crystal & space group & system & method & result \\
\hline
NaBa$_{15}$Sr$_7$GdAs$_{16}$ & P1 & - & a learned potential, harmonic, on a structure that the potential relaxed and DFT didn't & lowest optical phonon at Γ (negative if imaginary) by a learned potential 22 cm⁻¹; highest phonon at Γ without the LO shift by a learned potential 180 cm⁻¹; lowest phonon among the waves that double the cell (negative if imaginary) by a learned potential 14 cm⁻¹; most imaginary phonon (negative, or 0 if there is none) by a learned potential 0 cm⁻¹; top of the phonon spectrum by a learned potential 193 cm⁻¹; mean phonon frequency by a learned potential 103 cm⁻¹ \\
ordered Mg$_{0.5}$Zn$_{0.5}$O & P4/nmm & - & a learned potential, harmonic, on a structure that the potential relaxed and DFT didn't & lowest optical phonon at Γ (negative if imaginary) by a learned potential 134 cm⁻¹; highest phonon at Γ without the LO shift by a learned potential 608 cm⁻¹; lowest phonon among the waves that double the cell (negative if imaginary) by a learned potential 83 cm⁻¹; most imaginary phonon (negative, or 0 if there is none) by a learned potential 0 cm⁻¹; top of the phonon spectrum by a learned potential 719 cm⁻¹; mean phonon frequency by a learned potential 347 cm⁻¹ \\
CaBiO(CO$_3$)F & Pcca & - & a learned potential, harmonic, on a structure that the potential relaxed and DFT didn't & lowest optical phonon at Γ (negative if imaginary) by a learned potential -45 cm⁻¹; highest phonon at Γ without the LO shift by a learned potential 1527 cm⁻¹; lowest phonon among the waves that double the cell (negative if imaginary) by a learned potential -42 cm⁻¹; most imaginary phonon (negative, or 0 if there is none) by a learned potential -45 cm⁻¹; top of the phonon spectrum by a learned potential 1567 cm⁻¹ \\
AuSbF$_6$ & P$\bar{1}$ & - & a learned potential, harmonic, on a structure that the potential relaxed and DFT didn't & lowest optical phonon at Γ (negative if imaginary) by a learned potential 46 cm⁻¹; highest phonon at Γ without the LO shift by a learned potential 697 cm⁻¹; lowest phonon among the waves that double the cell (negative if imaginary) by a learned potential 9 cm⁻¹; most imaginary phonon (negative, or 0 if there is none) by a learned potential 0 cm⁻¹; top of the phonon spectrum by a learned potential 729 cm⁻¹; mean phonon frequency by a learned potential 286 cm⁻¹ \\
PbLa$_7$GaAl$_7$O$_{24}$ & P1 & element: Pb & a learned potential, harmonic, on a structure that the potential relaxed and DFT didn't & lowest optical phonon at Γ (negative if imaginary) by a learned potential 60 cm⁻¹; highest phonon at Γ without the LO shift by a learned potential 787 cm⁻¹; lowest phonon among the waves that double the cell (negative if imaginary) by a learned potential 49 cm⁻¹; most imaginary phonon (negative, or 0 if there is none) by a learned potential 0 cm⁻¹; top of the phonon spectrum by a learned potential 795 cm⁻¹; mean phonon frequency by a learned potential 374 cm⁻¹ \\
KH$_2$S$_3$ & P1 & - & a learned potential, harmonic, on a structure that the potential relaxed and DFT didn't & lowest optical phonon at Γ (negative if imaginary) by a learned potential 56 cm⁻¹; highest phonon at Γ without the LO shift by a learned potential 2659 cm⁻¹; lowest phonon among the waves that double the cell (negative if imaginary) by a learned potential 11 cm⁻¹; most imaginary phonon (negative, or 0 if there is none) by a learned potential 0 cm⁻¹; top of the phonon spectrum by a learned potential 2660 cm⁻¹; mean phonon frequency by a learned potential 508 cm⁻¹ \\
Ti9Ta3Sn3C8As3 & Pm & - & a learned potential, harmonic, on a structure that the potential relaxed and DFT didn't & lowest optical phonon at Γ (negative if imaginary) by a learned potential 37 cm⁻¹; highest phonon at Γ without the LO shift by a learned potential 704 cm⁻¹; lowest phonon among the waves that double the cell (negative if imaginary) by a learned potential 9 cm⁻¹; most imaginary phonon (negative, or 0 if there is none) by a learned potential 0 cm⁻¹; top of the phonon spectrum by a learned potential 708 cm⁻¹; mean phonon frequency by a learned potential 332 cm⁻¹ \\
Zr$_{30}$BeIn$_4$CBi$_{18}$ & P31m & element: C & a learned potential, harmonic, on a structure that the potential relaxed and DFT didn't & lowest optical phonon at Γ (negative if imaginary) by a learned potential 41 cm⁻¹; highest phonon at Γ without the LO shift by a learned potential 489 cm⁻¹; lowest phonon among the waves that double the cell (negative if imaginary) by a learned potential 22 cm⁻¹; most imaginary phonon (negative, or 0 if there is none) by a learned potential 0 cm⁻¹; top of the phonon spectrum by a learned potential 489 cm⁻¹; mean phonon frequency by a learned potential 146 cm⁻¹ \\
Li$_{47}$TcO$_{23}$N & Pm & - & a learned potential, harmonic, on a structure that the potential relaxed and DFT didn't & lowest optical phonon at Γ (negative if imaginary) by a learned potential 37 cm⁻¹; highest phonon at Γ without the LO shift by a learned potential 744 cm⁻¹; lowest phonon among the waves that double the cell (negative if imaginary) by a learned potential -43 cm⁻¹; most imaginary phonon (negative, or 0 if there is none) by a learned potential -43 cm⁻¹; top of the phonon spectrum by a learned potential 752 cm⁻¹ \\
Hf$_3$SnO$_8$ & C2/c & - & a learned potential, harmonic, on a structure that the potential relaxed and DFT didn't & lowest optical phonon at Γ (negative if imaginary) by a learned potential 62 cm⁻¹; highest phonon at Γ without the LO shift by a learned potential 788 cm⁻¹; lowest phonon among the waves that double the cell (negative if imaginary) by a learned potential 49 cm⁻¹; most imaginary phonon (negative, or 0 if there is none) by a learned potential 0 cm⁻¹; top of the phonon spectrum by a learned potential 819 cm⁻¹; mean phonon frequency by a learned potential 370 cm⁻¹ \\
CsBa$_2$Nb$_3$O$_{10}$ & P4/mmm & - & a learned potential, harmonic, on a structure that the potential relaxed and DFT didn't & lowest optical phonon at Γ (negative if imaginary) by a learned potential 22 cm⁻¹; highest phonon at Γ without the LO shift by a learned potential 957 cm⁻¹; lowest phonon among the waves that double the cell (negative if imaginary) by a learned potential -55 cm⁻¹; most imaginary phonon (negative, or 0 if there is none) by a learned potential -55 cm⁻¹; top of the phonon spectrum by a learned potential 957 cm⁻¹ \\
Na$_{17}$Li$_3$H$_2$(CH$_3$)$_2$(CN$_2$)$_8$ & P1 & - & a learned potential, harmonic, on a structure that the potential relaxed and DFT didn't & lowest optical phonon at Γ (negative if imaginary) by a learned potential 60 cm⁻¹; highest phonon at Γ without the LO shift by a learned potential 3118 cm⁻¹; lowest phonon among the waves that double the cell (negative if imaginary) by a learned potential 34 cm⁻¹; most imaginary phonon (negative, or 0 if there is none) by a learned potential 0 cm⁻¹; top of the phonon spectrum by a learned potential 3118 cm⁻¹; mean phonon frequency by a learned potential 575 cm⁻¹ \\
KNbSi3O9 & P-6c2 & - & a learned potential, harmonic, on a structure that the potential relaxed and DFT didn't & lowest optical phonon at Γ (negative if imaginary) by a learned potential 77 cm⁻¹; highest phonon at Γ without the LO shift by a learned potential 1169 cm⁻¹; lowest phonon among the waves that double the cell (negative if imaginary) by a learned potential 44 cm⁻¹; most imaginary phonon (negative, or 0 if there is none) by a learned potential 0 cm⁻¹; top of the phonon spectrum by a learned potential 1169 cm⁻¹; mean phonon frequency by a learned potential 486 cm⁻¹ \\
Bi$_3$AlO$_6$ & P2$_1$ & - & a learned potential, harmonic, on a structure that the potential relaxed and DFT didn't & lowest optical phonon at Γ (negative if imaginary) by a learned potential 55 cm⁻¹; highest phonon at Γ without the LO shift by a learned potential 759 cm⁻¹; lowest phonon among the waves that double the cell (negative if imaginary) by a learned potential 28 cm⁻¹; most imaginary phonon (negative, or 0 if there is none) by a learned potential 0 cm⁻¹; top of the phonon spectrum by a learned potential 823 cm⁻¹; mean phonon frequency by a learned potential 302 cm⁻¹ \\
Ca$_7$Ta$_{16}$TeO$_{48}$ & I$\bar{4}$2m & - & a learned potential, harmonic, on a structure that the potential relaxed and DFT didn't & lowest optical phonon at Γ (negative if imaginary) by a learned potential -75 cm⁻¹; highest phonon at Γ without the LO shift by a learned potential 961 cm⁻¹; lowest phonon among the waves that double the cell (negative if imaginary) by a learned potential -67 cm⁻¹; most imaginary phonon (negative, or 0 if there is none) by a learned potential -75 cm⁻¹; top of the phonon spectrum by a learned potential 961 cm⁻¹ \\
Ti24Ta2O53 & C2 & - & a learned potential, harmonic, on a structure that the potential relaxed and DFT didn't & lowest optical phonon at Γ (negative if imaginary) by a learned potential 89 cm⁻¹; highest phonon at Γ without the LO shift by a learned potential 852 cm⁻¹; lowest phonon among the waves that double the cell (negative if imaginary) by a learned potential 58 cm⁻¹; most imaginary phonon (negative, or 0 if there is none) by a learned potential 0 cm⁻¹; top of the phonon spectrum by a learned potential 893 cm⁻¹; mean phonon frequency by a learned potential 401 cm⁻¹ \\
Mn$_8$Sb$_{16}$O$_{33}$ & P1 & - & a learned potential, harmonic, on a structure that the potential relaxed and DFT didn't & lowest optical phonon at Γ (negative if imaginary) by a learned potential 35 cm⁻¹; highest phonon at Γ without the LO shift by a learned potential 798 cm⁻¹; lowest phonon among the waves that double the cell (negative if imaginary) by a learned potential 19 cm⁻¹; most imaginary phonon (negative, or 0 if there is none) by a learned potential 0 cm⁻¹; top of the phonon spectrum by a learned potential 801 cm⁻¹; mean phonon frequency by a learned potential 317 cm⁻¹ \\
Zn$_2$As$_2$O$_7$ (zinc pyroarsenate) & C2/c & - & a learned potential, harmonic, on a structure that the potential relaxed and DFT didn't & lowest optical phonon at Γ (negative if imaginary) by a learned potential 77 cm⁻¹; highest phonon at Γ without the LO shift by a learned potential 992 cm⁻¹; lowest phonon among the waves that double the cell (negative if imaginary) by a learned potential 45 cm⁻¹; most imaginary phonon (negative, or 0 if there is none) by a learned potential 0 cm⁻¹; top of the phonon spectrum by a learned potential 1017 cm⁻¹; mean phonon frequency by a learned potential 403 cm⁻¹ \\
Ho2MgGeO6 & P21/c & - & a learned potential, harmonic, on a structure that the potential relaxed and DFT didn't & lowest optical phonon at Γ (negative if imaginary) by a learned potential 90 cm⁻¹; highest phonon at Γ without the LO shift by a learned potential 708 cm⁻¹; lowest phonon among the waves that double the cell (negative if imaginary) by a learned potential 73 cm⁻¹; most imaginary phonon (negative, or 0 if there is none) by a learned potential 0 cm⁻¹; top of the phonon spectrum by a learned potential 720 cm⁻¹; mean phonon frequency by a learned potential 368 cm⁻¹ \\
Ca$_7$PtGa$_{16}$Se$_{16}$S$_{16}$ & P2 & element: Pt & a learned potential, harmonic, on a structure that the potential relaxed and DFT didn't & lowest optical phonon at Γ (negative if imaginary) by a learned potential 47 cm⁻¹; highest phonon at Γ without the LO shift by a learned potential 405 cm⁻¹; lowest phonon among the waves that double the cell (negative if imaginary) by a learned potential 22 cm⁻¹; most imaginary phonon (negative, or 0 if there is none) by a learned potential 0 cm⁻¹; top of the phonon spectrum by a learned potential 406 cm⁻¹; mean phonon frequency by a learned potential 189 cm⁻¹ \\
AgTaF$_6$ (silver hexafluorotantalate) & Ccce & - & a learned potential, harmonic, on a structure that the potential relaxed and DFT didn't & lowest optical phonon at Γ (negative if imaginary) by a learned potential 29 cm⁻¹; highest phonon at Γ without the LO shift by a learned potential 715 cm⁻¹; lowest phonon among the waves that double the cell (negative if imaginary) by a learned potential -14 cm⁻¹; most imaginary phonon (negative, or 0 if there is none) by a learned potential -14 cm⁻¹; top of the phonon spectrum by a learned potential 715 cm⁻¹ \\
Hf26B & I23 & - & a learned potential, harmonic, on a structure that the potential relaxed and DFT didn't & lowest optical phonon at Γ (negative if imaginary) by a learned potential 14 cm⁻¹; highest phonon at Γ without the LO shift by a learned potential 473 cm⁻¹; lowest phonon among the waves that double the cell (negative if imaginary) by a learned potential -22 cm⁻¹; most imaginary phonon (negative, or 0 if there is none) by a learned potential -22 cm⁻¹; top of the phonon spectrum by a learned potential 473 cm⁻¹ \\
PbCu$_7$W$_8$O$_{32}$ & C2 & element: Pb & a learned potential, harmonic, on a structure that the potential relaxed and DFT didn't & lowest optical phonon at Γ (negative if imaginary) by a learned potential 62 cm⁻¹; highest phonon at Γ without the LO shift by a learned potential 931 cm⁻¹; lowest phonon among the waves that double the cell (negative if imaginary) by a learned potential 20 cm⁻¹; most imaginary phonon (negative, or 0 if there is none) by a learned potential 0 cm⁻¹; top of the phonon spectrum by a learned potential 937 cm⁻¹; mean phonon frequency by a learned potential 380 cm⁻¹ \\
CaFe$_3$Ti$_4$O$_{12}$ & Im$\bar{3}$ & element: Fe & a learned potential, harmonic, on a structure that the potential relaxed and DFT didn't & lowest optical phonon at Γ (negative if imaginary) by a learned potential -45 cm⁻¹; highest phonon at Γ without the LO shift by a learned potential 758 cm⁻¹; lowest phonon among the waves that double the cell (negative if imaginary) by a learned potential -85 cm⁻¹; most imaginary phonon (negative, or 0 if there is none) by a learned potential -85 cm⁻¹; top of the phonon spectrum by a learned potential 799 cm⁻¹ \\
GdBi5Ge6Te15 & P31m & - & a learned potential, harmonic, on a structure that the potential relaxed and DFT didn't & lowest optical phonon at Γ (negative if imaginary) by a learned potential -37 cm⁻¹; highest phonon at Γ without the LO shift by a learned potential 164 cm⁻¹; lowest phonon among the waves that double the cell (negative if imaginary) by a learned potential -25 cm⁻¹; most imaginary phonon (negative, or 0 if there is none) by a learned potential -37 cm⁻¹; top of the phonon spectrum by a learned potential 165 cm⁻¹ \\
GdZn3N16H32SeCl7 & Pm & - & a learned potential, harmonic, on a structure that the potential relaxed and DFT didn't & lowest optical phonon at Γ (negative if imaginary) by a learned potential 47 cm⁻¹; highest phonon at Γ without the LO shift by a learned potential 3512 cm⁻¹; lowest phonon among the waves that double the cell (negative if imaginary) by a learned potential 26 cm⁻¹; most imaginary phonon (negative, or 0 if there is none) by a learned potential 0 cm⁻¹; top of the phonon spectrum by a learned potential 3514 cm⁻¹; mean phonon frequency by a learned potential 1166 cm⁻¹ \\
ordered Rb$_{0.5}$K$_{0.5}$AlTaO$_3$F$_3$ & Imm2 & element: K & a learned potential, harmonic, on a structure that the potential relaxed and DFT didn't & lowest optical phonon at Γ (negative if imaginary) by a learned potential 30 cm⁻¹; highest phonon at Γ without the LO shift by a learned potential 958 cm⁻¹; lowest phonon among the waves that double the cell (negative if imaginary) by a learned potential 24 cm⁻¹; most imaginary phonon (negative, or 0 if there is none) by a learned potential 0 cm⁻¹; top of the phonon spectrum by a learned potential 985 cm⁻¹; mean phonon frequency by a learned potential 350 cm⁻¹ \\
Ba3YIn2O4 & P-421m & - & a learned potential, harmonic, on a structure that the potential relaxed and DFT didn't & lowest optical phonon at Γ (negative if imaginary) by a learned potential 32 cm⁻¹; highest phonon at Γ without the LO shift by a learned potential 662 cm⁻¹; lowest phonon among the waves that double the cell (negative if imaginary) by a learned potential 17 cm⁻¹; most imaginary phonon (negative, or 0 if there is none) by a learned potential 0 cm⁻¹; top of the phonon spectrum by a learned potential 662 cm⁻¹; mean phonon frequency by a learned potential 192 cm⁻¹ \\
CuNb$_7$S$_{16}$ & P2/c & - & a learned potential, harmonic, on a structure that the potential relaxed and DFT didn't & lowest optical phonon at Γ (negative if imaginary) by a learned potential 41 cm⁻¹; highest phonon at Γ without the LO shift by a learned potential 410 cm⁻¹; lowest phonon among the waves that double the cell (negative if imaginary) by a learned potential 26 cm⁻¹; most imaginary phonon (negative, or 0 if there is none) by a learned potential 0 cm⁻¹; top of the phonon spectrum by a learned potential 410 cm⁻¹; mean phonon frequency by a learned potential 248 cm⁻¹ \\
Mg$_3$Zn$_{12}$GeSe$_{16}$ & I$\bar{4}$3m & element: Ge & a learned potential, harmonic, on a structure that the potential relaxed and DFT didn't & lowest optical phonon at Γ (negative if imaginary) by a learned potential 43 cm⁻¹; highest phonon at Γ without the LO shift by a learned potential 313 cm⁻¹; lowest phonon among the waves that double the cell (negative if imaginary) by a learned potential 16 cm⁻¹; most imaginary phonon (negative, or 0 if there is none) by a learned potential 0 cm⁻¹; top of the phonon spectrum by a learned potential 324 cm⁻¹; mean phonon frequency by a learned potential 161 cm⁻¹ \\
Nb$_4$Al$_4$Si$_4$C$_{11}$ & R$\bar{3}$m & - & a learned potential, harmonic, on a structure that the potential relaxed and DFT didn't & lowest optical phonon at Γ (negative if imaginary) by a learned potential 60 cm⁻¹; highest phonon at Γ without the LO shift by a learned potential 926 cm⁻¹; lowest phonon among the waves that double the cell (negative if imaginary) by a learned potential 28 cm⁻¹; most imaginary phonon (negative, or 0 if there is none) by a learned potential 0 cm⁻¹; top of the phonon spectrum by a learned potential 990 cm⁻¹; mean phonon frequency by a learned potential 493 cm⁻¹ \\
NiRh3Al5O & P-4m2 & - & a learned potential, harmonic, on a structure that the potential relaxed and DFT didn't & lowest optical phonon at Γ (negative if imaginary) by a learned potential 15 cm⁻¹; highest phonon at Γ without the LO shift by a learned potential 1126 cm⁻¹; lowest phonon among the waves that double the cell (negative if imaginary) by a learned potential -29 cm⁻¹; most imaginary phonon (negative, or 0 if there is none) by a learned potential -29 cm⁻¹; top of the phonon spectrum by a learned potential 1130 cm⁻¹ \\